Computed values

V_O near an interface of the Al-doped HfO2/SiO2/Si(001) stack, 0.8 Å into the amorphous SiO2 from interface 2, the first interface of SiO2 with HfO2, total charge 0, reaction: Si-Si + a free H atom → Si• + H-Si, or a bridge of H by r²SCAN+rVV10 (remark: one path at one site in one model; may include a change elsewhere in the stack; not checked against measurements) → transition-state energy with respect to the separated neutral site and free H atom -0.07 eV, product-state energy relative to the neutral site and a H atom in vacuum -0.98 eV
O vacancy near the interface of SiO2 on Si0.5Ge0.5(001) strained to Si, 5.7 Å into the amorphous SiO2 from interface 1, total charge 0, reaction: Si-Si + a free H atom → Si• + H-Si, or a bridge of H by RPBE (remark: one path at one site in one model; not checked against measurements) → transition-state energy with respect to the separated neutral site and free H atom 0.15 eV, product-state energy relative to the neutral site and a H atom in vacuum -0.91 eV